Calculated properties

| Crystal | Space group | Case | Method | Result |
|---|---|---|---|---|
| BaMgAg | - | (001) film, about 9 Å thick (on the ordered crystal's own axes), with Eu for the outermost Ba | DFT-PBEsol | mean distance to the nearest neighbour 2.938 Å; height between the outermost atoms 7.510 Å; distance from a replaced site to the nearest atom of the rest of the film 3.158 Å |
| GaNNb<sub>2</sub> (10-10) surface | P6<sub>3</sub>/mmc | 10.8 Å film | DFT-PBEsol | mean distance to the nearest neighbour 2.268 Å; distance between the film's outermost nuclei 9.518 Å; shortest distance between two atoms 2.086 Å |
| La<sub>2</sub>O<sub>6</sub>VZn (11-20) surface | R-3 | 11.1 Å film | DFT-HSE06 | mean distance to the nearest neighbour 1.991 Å; distance between the film's outermost nuclei 10.36 Å; shortest distance between two atoms 1.761 Å |
| Cu<sub>2</sub>GeS<sub>2</sub>Se<sub>2</sub>Zn (010) surface | Pmn2<sub>1</sub> | 13.2 Å film | DFT-r2SCAN | mean distance to the nearest neighbour 2.288 Å; distance between the film's outermost nuclei 11.32 Å; shortest distance between two atoms 2.212 Å |
| FeNi<sub>4</sub>Pd (110) surface | C2/m | 12.8 Å film | DFT-r2SCAN | mean distance to the nearest neighbour 2.444 Å; distance between the film's outermost nuclei 11.58 Å; shortest distance between two atoms 2.347 Å |
| Ag<sub>5</sub>CaLa<sub>4</sub> (110) surface | P4/mmm | 10.5 Å film | DFT-r2SCAN | mean distance to the nearest neighbour 3.112 Å; distance between the film's outermost nuclei 8.351 Å; shortest distance between two atoms 3.065 Å |
| InP | P42/mnm | (001) surface, 14.6 Å film | DFT-HSE06 | mean distance to the nearest neighbour 2.513 Å; distance between the film's outermost nuclei 12.91 Å; shortest distance between two atoms 2.478 Å |
| As<sub>2</sub>AuIn (010) surface | C2/m | 5.5 Å film | DFT-r2SCAN | mean distance to the nearest neighbour 2.587 Å; distance between the film's outermost nuclei 3.978 Å; shortest distance between two atoms 2.458 Å |
| Au<sub>2</sub>In<sub>3</sub>IrY<sub>3</sub> (10-10) surface | P-62m | 19.8 Å film | DFT-r2SCAN | mean distance to the nearest neighbour 2.863 Å; distance between the film's outermost nuclei 18.17 Å; shortest distance between two atoms 2.732 Å |
| SbSc<sub>2</sub>Te (11-20) surface | P6<sub>3</sub>/mmc | 4.1 Å film | DFT-r2SCAN | mean distance to the nearest neighbour 2.844 Å; distance between the film's outermost nuclei 2.816 Å; shortest distance between two atoms 2.834 Å |
| Ca<sub>4</sub>LaSr<sub>2</sub> (11-20) surface | P3m1 | 3.9 Å film | DFT-r2SCAN | mean distance to the nearest neighbour 3.853 Å; distance between the film's outermost nuclei 2.501 Å; shortest distance between two atoms 3.621 Å |
| Ta<sub>4</sub>Ti<sub>4</sub>W<sub>3</sub> (100) surface | C2/m | 14.4 Å film | DFT-r2SCAN | mean distance to the nearest neighbour 2.688 Å; distance between the film's outermost nuclei 12.80 Å; shortest distance between two atoms 2.582 Å |
| Sc<sub>8</sub>Y (110) surface | I4/mmm | 13.8 Å film | DFT-r2SCAN | mean distance to the nearest neighbour 3.189 Å; distance between the film's outermost nuclei 11.47 Å; shortest distance between two atoms 3.136 Å |
| BaCuPdSi (11-20) surface | R3m | 8.4 Å film | DFT-r2SCAN | mean distance to the nearest neighbour 2.589 Å; distance between the film's outermost nuclei 7.334 Å; shortest distance between two atoms 2.351 Å |
| Mg<sub>2</sub>Pd<sub>3</sub>Zn (110) surface | P4/mmm | 4.2 Å film | DFT-r2SCAN | mean distance to the nearest neighbour 2.658 Å; distance between the film's outermost nuclei 2.403 Å; shortest distance between two atoms 2.601 Å |
| Al<sub>3</sub>Hf<sub>2</sub>Ti (10-10) surface | P6<sub>3</sub>/mmc | 13.9 Å film | DFT-r2SCAN | mean distance to the nearest neighbour 2.751 Å; distance between the film's outermost nuclei 12.85 Å; shortest distance between two atoms 2.559 Å |